Calculated properties

We ran PBEsol ΔSCF on r2SCAN+rVV10 geometries on a C atom (bonded to 2 H and 2 C) of intact adsorbed (3-aminopropyl)triethoxysilane on amorphous SiO2 after drying, with 1.4 free OH/nm² and exposed, strained Si centers (at a coverage of 0.69/nm²) (remark: its lab check passed, but had no case like this; one small patch, and a learned potential made the glass; the surface is metastable, as it has a lower form) and found that its binding energy Eb of the carbon 1s level with respect to the vacuum level of the surface without adsorbates (calibrated to one measured line) is 291.02 eV.
We ran r2SCAN ΔSCF on r2SCAN+rVV10 geometries on a C atom (bonded to 3 H and C; one of 6 alike) of intact adsorbed Mo(NtBu)2(NMe2)2 on monoclinic HfO2(-111) hydroxylated to 2.3 bridged and 2.3 terminal OH groups/nm² (at a coverage of 0.57/nm²) (remark: its lab check passed, but had no case like this) and found that its binding energy Eb of the carbon 1s level with respect to the vacuum level of the surface without adsorbates (calibrated to one measured line) is 289.79 eV.